compound	space group	theory	result
orthorhombic ZnK₂O₂	Ibam, No. 72	HSE06	calculated minimum vertical gap between the valence and conduction bands 3.71 eV; calculated band gap including spin-orbit coupling 3.71 eV
Sr3Co2IrO9	C2	r2SCAN+U	absolute value of the spin moment μS at the Co site (SOC included) 2.81 μ_B; absolute value of the spin moment μS at the Ir site (SOC included) 1.09 μ_B